Calculated properties

According to HSE06@PBE, an atomically thin sheet of BiSbSeTe2 in R3m (2-layer) (remark: doubtful) has an E_vac − E_VBM of 4.92 eV.

At the HSE06@PBE level, an Al_{Cd} center in a sheet of cadmium iodide (CdI2) (14.3% Al-doped, at an in-plane biaxial strain of +2.25%) shows a calculated widest DOS gap near the Fermi level E_F of 2.275 eV, a calculated energy of the lowest unoccupied state relative to the highest occupied state of 0.892 eV and a highest spin magnetic moment among all atomic sites of 0.259 μ_B.

At the GGA-PBE level, the (010) surface of W3MoSi8 in Cmmm (7.9 Å film) shows an average distance from each atom to its closest neighbor of 2.549 angstrom, a slab thickness between the outermost nuclei of 6.376 angstrom and a shortest nearest-neighbor distance of 2.528 angstrom.

At the GGA-PBE level, a (100)-oriented surface of tantalum vanadium nitride (TaVN2) in Imm2 (film 5.8 angstroms in thickness) shows an average distance from each atom to its closest neighbor of 2.028 angstrom, a slab thickness between the outermost nuclei of 4.213 angstrom and a shortest nearest-neighbor distance of 1.968 angstrom.

According to r²SCAN+rVV10, an atomically thin sheet of ordered WS1.5Te0.5 in Pmc2_1 (2-layer) has an energy of cleavage of 0.42 J/m2.

At the PBE+D3(BJ) level, an atomically thin sheet of tantalum niobium tungsten sulfide (TaNbWS6) in Cm (1 ML) shows an energy of cleavage of 0.57 J/m2.

According to r²SCAN, a Cd_{Zn}^{×} center in ordered Cd0.5Zn0.5Se in R3m (+2% biaxial strain in the (0001) plane (cubic {111}), 28-atom supercell, referenced to the pure elements) (remark: doubtful: it includes the strain energy of another functional's geometry) has an E_f of 0.04 eV.

At the GGA-PBE level, a (11-20)-oriented film of indium gallium aluminum arsenide (InGaAlAs3) (around 8 Å in thickness, indices relative to the ordered structure's axes, outermost As exchanged for Sb) shows an electron affinity χ of 3.79 eV.

According to GGA-PBEsol, a (10-10)-oriented surface of scandium indium gallium oxide (ScInGa2O6) in P-3m1 (film 8.6 angstroms in thickness) has an E_vac − E_VBM of 6.37 eV.

According to GGA-PBEsol, a Cl_{S} center in a sheet of tantalum sulfide (TaS2) (sublattice concentration 1/24) has a lattice parameter a of 3.340 angstrom, a thickness t measured between outermost atomic centres of 3.251 angstrom, a mean distance between the dopant and its 3 nearest neighbours of 2.657 angstrom and a relative change in area per atom of 0.724 %.

At the PET-OMat-S (machine-learned potential) level, a (110)-oriented surface of tantalum nickel silicide (TaNiSi) in F-43m (film 6.0 angstroms in thickness) shows an E_surf of 1.84 J/m2.

At the PET-OMat-S (machine-learned potential) level, a sheet of MnPSe3 in C2/m (1 layer) (remark: doubtful: it includes the strain energy of another functional's geometry) shows an enthalpy of formation of -0.27 eV/atom.

According to PBE+D3, InGaSSe in R3m has a directional harmonic mean hole mass ⟨1/m_h*⟩⁻¹ of 0.246 m_e.

According to r²SCAN, a Vac_{N}^{×} center (next to 5 Ta and 1 Ti) in titanium tantalum nitride (TiTa2N3) in I4/mmm (30-atom simulation cell) has a DOS near E_F (about ±0.4 eV) of 0.365 states/eV per atom.

According to MS2, a Vac_{Sr}^{×} center in strontium ruthenium niobium oxide (Sr2RuNbO6) in I4/m (30-atom simulation cell) has a DOS near E_F (about ±0.4 eV) of 0.229 states/eV per atom, a near-E_F spin polarization of -81.57 %, a net magnetic moment of the simulation cell (spin only) of 4.993 μ_B and a highest spin magnetic moment among all atomic sites of 1.238 μ_B.

At the RPBE level, CaAl2Si2 in P-3m1 shows a DOS near E_F (about ±0.2 eV) of 0.120 states/eV per atom.